Compound & Space group & System & Theory & Result \\
\hline
CuPt-ordered GaP0.5As0.5 & R3m & - & DFT-PBEsol & min. optical phonon freq. at Γ (imag. as negative) 68.61 1/cm \\
wurtzite GaN & P63mc & - & PET-OMAD-S+D3(BJ) (machine-learned potential) & min. optical phonon freq. at Γ (imag. as negative) 131.4 1/cm \\
BaK3 & Fm-3m & - & SevenNet-l3i5 (machine-learned potential) & min. optical phonon freq. at Γ (imag. as negative) 66.31 1/cm \\
Sc3BiO6 & R3 & - & DFT-PBEsol & min. optical phonon freq. at Γ (imag. as negative) 127.3 1/cm; average electronic part of the relative permittivity 5.618 \\
δ-WN & P-6m2 & - & PET-OMat-S (machine-learned potential) & min. optical phonon freq. at Γ (imag. as negative) 324.1 1/cm \\
NiCo2Sn2 & P3m1 & - & MACE-MPA-0 (machine-learned potential) & min. optical phonon freq. at Γ (imag. as negative) 78.06 1/cm \\
Ag2TaNbO6 & Amm2 & - & revPBE & min. optical phonon freq. at Γ (imag. as negative) 36.17 1/cm \\
RhCo & P-3m1 & - & PET-OMat-S (machine-learned potential) & min. optical phonon freq. at Γ (imag. as negative) 74.80 1/cm \\
Ti2CN & P4/mmm & - & PET-OMat-S (machine-learned potential) & min. optical phonon freq. at Γ (imag. as negative) 294.8 1/cm \\
Fe2CoNi5 & P4/mmm & - & EAM (force field) & min. optical phonon freq. at Γ (imag. as negative) 112.3 1/cm \\
In3P2As & P3m1 & +0.75% biaxial strain in the (0001) plane & GFN1-xTB (tight binding) & min. optical phonon freq. at Γ (imag. as negative) 29.95 1/cm \\
AgTiAl2 & P-6m2 & - & PET-OMat-S (machine-learned potential) & min. optical phonon freq. at Γ (imag. as negative) 93.03 1/cm \\
La2Mn3Ir3Ge4 & P2/m & - & MACE-MPA-0 (machine-learned potential) & min. optical phonon freq. at Γ (imag. as negative) 46.18 1/cm \\
ordered RuGe0.25Si0.75 & R3 & - & PET-OMat-S (machine-learned potential) & min. optical phonon freq. at Γ (imag. as negative) 135.0 1/cm \\
KNbSe3 & R3m & - & MACE-MPA-0 (machine-learned potential) & min. optical phonon freq. at Γ (imag. as negative) 33.49 1/cm \\
ScAgI4 & P2/m & - & PBE+D3(BJ) & min. optical phonon freq. at Γ (imag. as negative) 24.52 1/cm \\